Calculated properties

ScAl₃O₆ (R3) was studied in LDA, where its mean atomic volume equals 9 A^3/atom.